First-principles data

| Formula | Space group | Case | Method | Result |
|---|---|---|---|---|
| zinc-blende ZnSe | F$\bar{4}$3m | under +1.12% shear between [110] and [001] | Stillinger-Weber (force field) | elastic strain energy 0.269 meV/atom; shearing stress (τ) 0.339 GPa |
| GeSi10C | P3m1 | -0.75% biaxial strain in the (11-20) plane | MACE-MPA-0 (machine-learned potential) | elastic strain energy 1.116 meV/atom; mean in-plane stress (negative in compression) -1.262 GPa |
| chalcopyrite magnesium silicon phosphide | I$\bar{4}$2d | under +0.75% shear between [100] and [001] | DFT (PBEsol) | elastic strain energy 0.180 meV/atom; shearing stress (τ) 0.372 GPa |
| Ca$_{2}$SSe | R$\bar{3}$m | +1.5% biaxial strain in (0001), no Poisson relaxation | rSCAN | elastic strain energy 4.175 meV/atom; mean in-plane stress (negative in compression) 1.853 GPa |
| CdZn$_{2}$STe$_{2}$ | I$\bar{4}$m2 | under uniaxial strain of -1.5% in the [001] direction | MACE-MPA-0 (machine-learned potential) | elastic strain energy 0.614 meV/atom; uniaxial stress (tension positive) -0.448 GPa |
| Cd$_{3}$HgTl$_{4}$Cl$_{4}$ | I$\bar{4}$2m | +2.4% biaxial strain parallel to (001) | PET-OMat-S (machine-learned potential) | elastic strain energy 2.979 meV/atom; mean in-plane stress (negative in compression) 0.600 GPa |
| Ga3Al2AsSb4 | Imm2 | +1.5% uniaxial strain along [010] | PET-OMat-S (machine-learned potential) | elastic strain energy 1.498 meV/atom; uniaxial stress (tension positive) 1.108 GPa |
| CaN2Cl2 | C2/m | +2.4% biaxial strain in the (001) plane | optB86b-vdW | elastic strain energy 2.630 meV/atom; mean in-plane stress (negative in compression) 0.806 GPa |